Simulation summary

We ran r2SCAN+rVV10 on the reaction SiH4(g) → SiH3* + H* (dissociative adsorption; SiH3 goes to the Sb atom and H to the Al atom) at two bonded surface atoms (bare Al and bare Sb) on clean AlSb (110) (periodic surface cell, 1.61 nm²) and found that its formed Si-Sb bond length in the final state (FS) is 2.56 Å and its formed H-Al bond length in the final state (FS) is 1.59 Å.